Simulation summary

compound	system	theory	remark	initial-state Ga 1s core-level shift (CLS) from the mean Ga binding energy in the defect-free film [eV]	initial-state Ga 1s core-level binding energy shift relative to the same atom in the defect-free structure [eV]
amorphous gallium zinc oxide with an atomic Ga:Zn ratio of 1:2	Ga atom (bonded to 4 O; 3.84 Å from the defect) at an O vacancy (charge +2; the missing O was bonded to 1 Ga and 3 Zn; nearest metals Zn at 2.3 Å, Zn at 2.8 Å, Zn at 3.3 Å, Zn at 3.3 Å and Zn at 3.6 Å)	r2SCAN	not checked against measurements; a learned potential made the glass; includes a lasting rearrangement of the glass; without the cell's charged background, about 0.2 eV higher per unit of positive charge; with the core hole its sign may differ	-0.10	0.03
amorphous InGaZnO_x (In/Ga/Zn molar ratio 3/2/1)	Ga atom (bonded to 5 O; 2.92 Å from the defect) at interstitial H (charge -1; as H on metal; nearest metals In at 1.8 Å, In at 1.9 Å, Ga at 2.9 Å, Ga at 3.0 Å and Ga at 3.1 Å)	r2SCAN	not checked against measurements; a learned potential made the glass; usually not the lowest form at this charge; includes a lasting rearrangement of the glass; without the cell's charged background, about 0.2 eV higher per unit of positive charge; with the core hole its sign may differ	0.08	0.04
amorphous In-Ga-Zn oxide (In:Ga:Zn = 1:2:1)	Ga atom (bonded to 4 O; 3.50 Å from the defect) at an O vacancy holding one H (charge -1; as H on metal; the missing O was bonded to 1 In, 1 Ga and 1 Zn; nearest metals In at 1.6 Å, Zn at 1.9 Å, Ga at 2.1 Å, Ga at 3.1 Å and Ga at 3.3 Å)	r2SCAN	not checked against measurements; a learned potential made the glass; it may ionize in a larger cell; metals trap two of the electrons, and in HSE06 such forms are almost never as stable as charge +1; includes a lasting rearrangement of the glass; without the cell's charged background, about 0.2 eV higher per unit of positive charge; with the core hole its sign may differ	-0.14	-0.06
amorphous InGaZnO_x (In/Ga/Zn molar ratio 2/3/1)	Ga atom (neighbours O at 1.84, 1.90 and 1.91 Å; H at 1.53 Å; nearest metal Ga at 2.87 Å; 1.53 Å from the defect) at an O vacancy with one H 3.9 Å away (charge -1; as H on metal; the missing O was bonded to 1 In, 2 Ga and 1 Zn; the metals nearest to the vacant site are Zn at 1.5 Å, Ga at 1.8 Å, Ga at 2.1 Å, Zn at 2.6 Å and In at 3.6 Å)	r2SCAN	not checked against measurements; a learned potential made the glass; metals trap two of the electrons, and in HSE06 such forms are almost never as stable as charge +1; without the cell's charged background, about 0.2 eV higher per unit of positive charge; with the core hole its sign may differ	0.17	0.14
amorphous Ga2O3	Ga atom (bonded to 5 O; 2.53 Å from the defect) at interstitial H (charge -1; as a hydroxyl; nearest metals Ga at 2.4 Å, Ga at 2.5 Å, Ga at 2.7 Å, Ga at 3.3 Å and Ga at 3.3 Å)	r2SCAN	not checked against measurements; a learned potential made the glass; metals trap two of the electrons; includes a lasting rearrangement of the glass; without the cell's charged background, about 0.2 eV higher per unit of positive charge; with the core hole its sign may differ	-0.06	-0.16
amorphous gallium zinc oxide with an atomic Ga:Zn ratio of 1:1	Ga atom (bonded to 4 O; 2.71 Å from the defect) at interstitial H (charge -1; as H on metal; nearest metals Ga at 1.6 Å, Zn at 1.7 Å, Zn at 2.7 Å, Ga at 2.7 Å and Ga at 3.2 Å)	r2SCAN	not checked against measurements; a learned potential made the glass; usually not the lowest form at this charge; includes a lasting rearrangement of the glass; without the cell's charged background, about 0.2 eV higher per unit of positive charge; with the core hole its sign may differ	-0.12	-0.64
amorphous indium gallium oxide with an atomic In:Ga ratio of 2:1	Ga atom (bonded to 4 O; 2.76 Å from the defect) at interstitial H (charge -1; as a hydroxyl; nearest metals Ga at 2.4 Å, In at 2.6 Å, Ga at 2.8 Å, In at 3.0 Å and In at 3.1 Å)	r2SCAN	not checked against measurements; a learned potential made the glass; metals trap two of the electrons, and in HSE06 such forms are almost never as stable as charge +1; without the cell's charged background, about 0.2 eV higher per unit of positive charge; with the core hole its sign may differ	-0.24	-0.26
amorphous gallium zinc oxide with an atomic Ga:Zn ratio of 5:1	Ga atom (bonded to 5 O; to 6 O without the defect; 3.43 Å from the defect) at interstitial H (charge +1; as a hydroxyl; nearest metals Ga at 2.3 Å, Ga at 2.4 Å, Ga at 2.7 Å, Ga at 2.9 Å and Ga at 3.0 Å)	r2SCAN	not checked against measurements; a learned potential made the glass; without the cell's charged background, about 0.2 eV higher per unit of positive charge; with the core hole its sign may differ	0.04	0.37
amorphous indium gallium oxide with an atomic In:Ga ratio of 1:5	Ga atom (with a share of the trapped electrons; neighbours O at 1.86, 1.90 and 1.96 Å; nearest metal Ga at 2.62 Å; 1.41 Å from the defect) at an O vacancy (charge 0; the missing O was bonded to 1 In and 2 Ga; nearest metals Ga at 1.3 Å, Ga at 1.4 Å, In at 2.6 Å, Ga at 3.3 Å and In at 3.7 Å)	r2SCAN	not checked against measurements; a learned potential made the glass; with the core hole its sign may differ	-0.15	0.07
amorphous indium gallium oxide with an atomic In:Ga ratio of 1:2	Ga atom (bonded to 4 O; 2.68 Å from the defect) at an O vacancy holding one H (charge -1; as H on metal; the missing O was bonded to 2 In and 1 Ga; nearest metals In at 1.6 Å, Ga at 1.8 Å, In at 2.5 Å, Ga at 3.1 Å and Ga at 3.3 Å)	r2SCAN	not checked against measurements; a learned potential made the glass; metals trap two of the electrons, and in HSE06 such forms are almost never as stable as charge +1; without the cell's charged background, about 0.2 eV higher per unit of positive charge; with the core hole its sign may differ	0.17	-0.18
amorphous gallium zinc oxide with an atomic Ga:Zn ratio of 1:5	Ga atom (bonded to 4 O; 3.85 Å from the defect) at an O vacancy holding one H (charge +1; as H on metal; the missing O was bonded to 1 Ga and 3 Zn; nearest metals Ga at 1.8 Å, Zn at 2.1 Å, Zn at 2.6 Å, Zn at 2.8 Å and Ga at 3.2 Å)	r2SCAN	not checked against measurements; a learned potential made the glass; without the cell's charged background, about 0.2 eV higher per unit of positive charge; with the core hole its sign may differ	0.32	0.01
amorphous gallium zinc oxide with an atomic Ga:Zn ratio of 2:1	Ga atom (bonded to 4 O; to 5 O without the defect; 3.43 Å from the defect) at interstitial H (charge +1; as a hydroxyl; nearest metals Ga at 2.5 Å, Ga at 2.6 Å, Ga at 2.7 Å, Zn at 2.9 Å and Ga at 2.9 Å)	r2SCAN	not checked against measurements; a learned potential made the glass; includes a lasting rearrangement of the glass; without the cell's charged background, about 0.2 eV higher per unit of positive charge; with the core hole its sign may differ	0.30	0.23
amorphous InGaZnO_x (In/Ga/Zn molar ratio 1/3/6)	Ga atom (bonded to 4 O and 1 H; to 4 O without the defect; 1.96 Å from the defect) at interstitial H (charge -1; as H on metal; nearest metals Ga at 1.6 Å, Ga at 2.0 Å, Ga at 2.9 Å, In at 3.0 Å and Zn at 3.3 Å)	r2SCAN	not checked against measurements; a learned potential made the glass; usually not the lowest form at this charge; without the cell's charged background, about 0.2 eV higher per unit of positive charge; with the core hole its sign may differ	0.03	-0.05